ordered W0.75Mo0.25Ru3 (Pmm2), neutral interstitial boron, supercell size: 32 atoms | BEEF-vdW | N(E) within ~0.4 eV of EF: 0.898 states/eV per atom
strontium cobalt silicide SrCoSi (P4/nmm), neutral vacant strontium site, supercell size: 24 atoms | r²SCAN+SOC | N(E) within ~0.4 eV of EF: 0.581 states/eV per atom
intermetallic Pt2Pd5 (C2/m), neutral vacant platinum site, supercell size: 28 atoms | rev-vdW-DF2 | N(E) within ~0.4 eV of EF: 1.647 states/eV per atom
Hf3TiC2N2 (P4/mmm) | DFT-r2SCAN | N(E) within ~0.4 eV of EF: 0.274 states/eV per atom
Ti6VMoC4 (R3m) | DFT (LDA) | N(E) within ~0.4 eV of EF: 0.776 states/eV per atom
calcium yttrium hafnium arsenide CaY2HfAs4 (P2/m), neutral vacant yttrium site (site 1 of 2), supercell size: 32 atoms | DFT-HSE06 | N(E) within ~0.4 eV of EF: 0.235 states/eV per atom
intermetallic CoPt2Ni9 (P4/mmm), silver dopant on a platinum site, 1 of 8 replaced | DFT-r2SCAN | N(E) within ~0.4 eV of EF: 1.031 states/eV per atom | spin polarization P close to the Fermi level: -70.88 % | total spin magnetic moment of the cell: 38.3 μ_B | largest local spin magnetic moment μ_spin: 2.110 μ_B
strontium gold arsenide SrAuAs (P-6m2), neutral vacant gold site (site 2 of 2), supercell size: 36 atoms | DFT-HSE06 | N(E) within ~0.4 eV of EF: 0.094 states/eV per atom
La2AgF8 (C2/m), Ba substituting for La, 1 in 6 | DFT-PBEsol | N(E) within ~0.4 eV of EF: 0.232 states/eV per atom
intermetallic LaPd4Sn2 (P42/mnm) | DFT-r2SCAN | N(E) within ~0.4 eV of EF: 0.553 states/eV per atom
titanium molybdenum silicide Ti4Mo2Si5 (C2/c), antimony dopant on a silicon site (next to 4 Mo, 3 Si and 3 Ti), 1 of 20 replaced | DFT-HSE06 | N(E) within ~0.4 eV of EF: 0.322 states/eV per atom
intermetallic Pd3NiGa4 (R3) | AM05 | N(E) within ~0.4 eV of EF: 0.321 states/eV per atom
NbS3-I (P-1), Ta substituting for Nb (site 1 of 2), 1 in 8 | rVV10 | N(E) within ~0.4 eV of EF: 0.190 states/eV per atom
Hf4AlP (I422), Zr substituting for Hf, 1 in 16 | DFT-HSE06 | N(E) within ~0.4 eV of EF: 0.315 states/eV per atom
intermetallic MgZr2In (P4/mmm) | DFT-PBEsol | N(E) within ~0.4 eV of EF: 0.823 states/eV per atom
intermetallic CaY2Cu2Al7 (C2/m), neutral interstitial carbon, supercell size: 36 atoms | DFT-PBEsol | N(E) within ~0.4 eV of EF: 0.362 states/eV per atom
niobium(II) sulfide (P3m1), lithium dopant on a niobium site, 1 of 18 replaced | HSE12s (remark: doubtful: the cell isn't fully relaxed) | N(E) within ~0.4 eV of EF: 0.472 states/eV per atom
intermetallic V3Al (Pm-3n), niobium dopant on an aluminum site, 1 of 8 replaced | DFT-PBEsol | N(E) within ~0.4 eV of EF: 1.355 states/eV per atom
TlPdF3 (Pm-3m), neutral Tl vacancy, 40-atom cell | DFT-PBEsol | N(E) within ~0.4 eV of EF: 0.270 states/eV per atom
intermetallic CaPd4Ga2Al (R-3m), neutral vacant palladium site (14-fold site), supercell size: 32 atoms | vdW-DF-cx | N(E) within ~0.4 eV of EF: 0.372 states/eV per atom
intermetallic TaMn3 (P3m1), lead dopant on a tantalum site (next to 13 Mn and 3 Ta), 1 of 9 replaced | DFT-r2SCAN (remark: not the ground state) | N(E) within ~0.4 eV of EF: 0.901 states/eV per atom | spin polarization P close to the Fermi level: 35.05 % | total spin magnetic moment of the cell: 36.08 μ_B | largest local spin magnetic moment μ_spin: 3.495 μ_B
ordered Sr2Au3Al0.5Ga0.5 (Fmm2) | r²SCAN+SOC | N(E) within ~0.4 eV of EF: 0.504 states/eV per atom
Sc4Zn3Si (R-3m) | DFT-PBEsol | N(E) within ~0.4 eV of EF: 0.663 states/eV per atom
HfCuAl2 (P4/mmm), Ti substituting for Hf, 1 in 8 | r²SCAN+D3(BJ) | N(E) within ~0.4 eV of EF: 0.357 states/eV per atom